Crystal, Space group, Case, Method, Remark, Configurational energy relative to the ordered C2/m structure containing 100% unlike pairs [meV atom⁻¹]
Mg3Pb3Cu4In4 intermetallic, "Cm, monoclinic", "Cm-type order, 38% pairs of dissimilar atoms", optPBE-vdW, doubtful: it includes the strain energy of another functional's geometry, -4.941